Computed values

MgCp2 adsorbed on hydroxylated monoclinic HfO2(-111), with 2.3 terminal OH and 2.3 bridging OH per nm², non-dissociative adsorption, θ = 0.76 nm⁻² by r2SCAN+rVV10 (remark: partly dissociated, with a bond stretched by over 18%) => length of the shortest adsorbate-to-surface C-Hf bond 2.58 Å, length of the shortest adsorbate-to-surface Mg-O bond 2.03 Å, largest Mg-C bond length change upon adsorption 0.966 Å, largest C-C bond length change upon adsorption -0.035 Å, largest C-H bond length change upon adsorption 0.013 Å